r²SCAN gives an O atom (bonded to 2 In and 1 Ga at 1.83 to 2.10 Å) in amorphous indium gallium oxide with an atomic In:Ga ratio of 1:1 (quenched sample no. 4, free of defects) (remark: such values missed their lab check; a learned potential made the glass) a quadrupole coupling C_Q of ¹⁷O of 4.92 MHz and a field-gradient asymmetry η of 0.59. r²SCAN gives an O atom (bonded to 1 Ga and 2 Zn at 1.83 to 1.98 Å) in InGaZnO4 in a low-density amorphous state at 5.53 g/cm³ (quenched sample no. 3, free of defects) (remark: such values missed their lab check; a learned potential made the glass) a quadrupole coupling C_Q of ¹⁷O of -4.51 MHz and a field-gradient asymmetry η of 0.88. HSE06 on r²SCAN geometries gives an O atom (bonded to 3 Ga; 3.56 Å from the defect) at interstitial H (charge -1; as H on metal; nearest metals Ga at 1.7 Å, In at 1.7 Å, Ga at 2.6 Å, In at 2.9 Å and In at 3.4 Å) in amorphous indium gallium oxide with an atomic In:Ga ratio of 3:1 (remark: such values missed their lab check; a learned potential made the glass; usually not the lowest form at this charge; includes a lasting rearrangement of the glass) a quadrupole coupling C_Q of ¹⁷O of 3.92 MHz. LAK on r²SCAN geometries predicts that an O atom (bonded to 3 In and 1 Zn; to 2 In and 1 Zn without the defect; 3.89 Å from the defect) at an O vacancy holding one H (charge +1; as H on metal; the missing O was bonded to 1 In and 2 Ga; nearest metals Ga at 2.1 Å, Ga at 2.4 Å, In at 2.7 Å, Zn at 3.2 Å and Zn at 3.2 Å) in amorphous InGaZnO_x (In/Ga/Zn molar ratio 2/1/2) (remark: such values missed their lab check; a learned potential made the glass) has a quadrupole coupling C_Q of ¹⁷O of -1.57 MHz. LAK on r²SCAN geometries predicts that an O atom (bonded to 3 Ga at 1.85 to 1.98 Å) in amorphous-phase Ga2O3 (quenched sample no. 1, free of defects) (remark: such values missed their lab check; a learned potential made the glass) has a quadrupole coupling C_Q of ¹⁷O of -4.56 MHz. HSE06 on r²SCAN geometries gives an O atom (bonded to 2 In and 1 Ga; 3.28 Å from the defect) at interstitial H (charge -1; as a hydroxyl; nearest metals Ga at 2.3 Å, Zn at 2.5 Å, Zn at 2.5 Å, Zn at 2.5 Å and Ga at 2.6 Å) in amorphous InGaZnO_x (In/Ga/Zn molar ratio 4/2/3) (remark: such values missed their lab check; a learned potential made the glass; it may ionize in a larger cell; metals trap two of the electrons, and in HSE06 such forms are almost never as stable as charge +1) a quadrupole coupling C_Q of ¹⁷O of 3.98 MHz. LAK on r²SCAN geometries gives an O atom (bonded to 1 In and 2 Ga at 1.84 to 2.15 Å) in amorphous InGaZnO_x (In/Ga/Zn molar ratio 2/2/1) (quenched sample no. 1, free of defects) (remark: such values missed their lab check; a learned potential made the glass) a quadrupole coupling C_Q of ¹⁷O of 6.20 MHz. HSE06 on r²SCAN geometries gives an O atom (bonded to 2 In and 2 Zn; 3.34 Å from the defect) at an O vacancy holding two H (charge +2; as one H on metal and a hydroxyl; the missing O was bonded to 3 In and 1 Zn; nearest metals Zn at 1.9 Å, In at 2.2 Å, In at 2.2 Å, In at 2.7 Å and Zn at 3.3 Å) in amorphous In-Zn oxide (In:Zn = 1:1) (remark: such values missed their lab check; a learned potential made the glass; the structure isn't a minimum in HSE06) a quadrupole coupling C_Q of ¹⁷O of -2.87 MHz.